Computed values

| Compound | Space group | System | Theory | Calculated band gap [eV] | observed |
|---|---|---|---|---|---|
| Hf$_{4}$SiP | P4/mcc, #124 | (101) facet, slab thickness = 4.0 Å | HSE06 | 0.00 | - |
| ZrSeS | Imma | - | HSE06 | 0.72 | ZrSeS (P-3m1): band gap 1.46 eV (single crystal, n-type, approximate) |
| Sc$_{6}$P$_{2}$As$_{3}$Sb | C2/m, #12 | - | HSE06 | 0.00 | - |
| strontium silver vanadium telluride (SrAgVTe$_{3}$) | P2$_{1}$/m, #11 | (001) facet, slab thickness = 9.4 Å | PBEsol | 0.00 | - |
| alpha-FeSi$_{2}$ | - | (110) facet, slab thickness = 7.6 Å | HSE06 | 0.00 | bulk FeSi2 (Cmce): band gap 0.87 eV (direct, optical absorption) |
| Pd$_{2}$Al intermetallic | I4/mmm, #139 | (100) facet, slab thickness = 13.2 Å | r²SCAN | 0.00 | - |
| Ta$_{2}$NbMo$_{5}$ intermetallic | I4/mmm, #139 | (100) facet, slab thickness = 11.2 Å | HSE06 | 0.00 | - |
| AsS$_{2}$ | C2, #5 | 2D form, 2-layer slab | HISS | 3.38 | - |
| calcium zinc germanide (CaZn$_{3}$Ge$_{2}$) | C2/m, #12 | - | LDA | 0.00 | - |
| cesium gold bromide (Cs$_{5}$AuBr$_{4}$) | I4/mmm, #139 | (110) facet, slab thickness = 14.4 Å | HSE12 | 3.70 | - |
| GeSi$_{6}$C | R3m, #160 | (11$\bar{2}$0) facet, slab thickness = 3.7 Å | HSE06 | 1.07 | - |
| Nb$_{8}$Ni intermetallic | I4/mmm, #139 | (110) facet, slab thickness = 13.5 Å | HSE06 | 0.00 | - |